Calculated properties

At the DFT-PBEsol level, SrYAgSe3 (Cmcm, No. 63) shows a lowest q = 0 optical phonon frequency ν_opt (minus sign if imaginary) of 40.11 cm-1, an average electronic part of the relative permittivity of 7.824 and a direction-averaged n(0) of 2.797.
At the DFT-r2SCAN level, NbFeP (F-43m, No. 216) shows a lowest q = 0 optical phonon frequency ν_opt (minus sign if imaginary) of 292.6 cm-1, a lattice thermal conductivity (κxx + κyy + κzz)/3 at room temperature of 29.73 W m-1 K-1 and a mean κ_lat of the monoisotopic crystal at room temperature of 30.11 W m-1 K-1.
According to SevenNet-0 (machine-learned potential), RuPtO4 (Cmmm, No. 65) (under 6 GPa) has a lowest q = 0 optical phonon frequency ν_opt (minus sign if imaginary) of 83.26 cm-1.
At the DFT-PBEsol level, ordered Ba1.5Ca0.5BeN2 (Amm2, No. 38) shows an E_f of -0.77 eV per atom.